DFT results

[PET-OMat-S (machine-learned potential)] Al7SiP6As2 (space group Imm2), middle pair: binding energy E_b of the defect pair (negative for attraction) = 0.637 eV
[SevenNet-l3i5+D3(BJ) (machine-learned potential)] Mg2Cu4Si2S2SbTe5 (space group P1), close pair: binding energy E_b of the defect pair (negative for attraction) = -0.054 eV
[HSE06 hybrid DFT] W13TaTi4 (space group P3m1), close pair (remark: doubtful: it includes the strain energy of another functional's geometry): binding energy E_b of the defect pair (negative for attraction) = 0.212 eV
[MACE-MPA-0 (machine-learned potential)] Al2Sc6PO11 (space group P1), middle pair: binding energy E_b of the defect pair (negative for attraction) = -3.487 eV
[HSE06 hybrid DFT] GaNb6Ti2B7 (space group Fmm2), middle pair (remark: doubtful: it includes the strain energy of another functional's geometry): binding energy E_b of the defect pair (negative for attraction) = -0.292 eV
[GAM] ScY7Si8 (space group C2/m), far pair (remark: doubtful: it includes the strain energy of another functional's geometry): binding energy E_b of the defect pair (negative for attraction) = -0.002 eV
[OFR2] V2WO5N (space group Pc), far pair (remark: doubtful: it includes the strain energy of another functional's geometry): binding energy E_b of the defect pair (negative for attraction) = -0.056 eV
[HISS] Sn2Au9W (space group R3), far pair (remark: doubtful: it includes the strain energy of another functional's geometry): binding energy E_b of the defect pair (negative for attraction) = -0.633 eV
[HSE06 hybrid DFT] In6ZrY9 (space group P-1), close pair (remark: doubtful: it includes the strain energy of another functional's geometry): binding energy E_b of the defect pair (negative for attraction) = -0.571 eV
[DFT-LDA] NiMg4B15 (space group P1), far pair (remark: doubtful: it includes the strain energy of another functional's geometry): binding energy E_b of the defect pair (negative for attraction) = -1.084 eV
[PET-MAD-S 1.6 (machine-learned potential)] Y12Pb2As7Sb7 (space group R-3), far pair: binding energy E_b of the defect pair (negative for attraction) = -0.007 eV
[DFT (PBEsol)] Pb6SbSnS8 (space group P1), close pair (remark: doubtful): binding energy E_b of the defect pair (negative for attraction) = 0.204 eV
[DFT (PBEsol)] Pb7GaS4Te4 (space group P1), far pair (remark: doubtful: the reference from which the result counts may be unsound): binding energy E_b of the defect pair (negative for attraction) = -0.154 eV
[HSE06 hybrid DFT] Ni4Ti7La (space group Cm), close pair (remark: doubtful: it includes the strain energy of another functional's geometry): binding energy E_b of the defect pair (negative for attraction) = -1.921 eV
[r²SCAN-L] Hf9TiN4 (space group P-1), middle pair (remark: doubtful: it includes the strain energy of another functional's geometry): binding energy E_b of the defect pair (negative for attraction) = -0.073 eV
[r²SCAN+D3(BJ)-ATM] Ti12Al4C7P (space group P-3m1), middle pair (remark: doubtful): binding energy E_b of the defect pair (negative for attraction) = 0.315 eV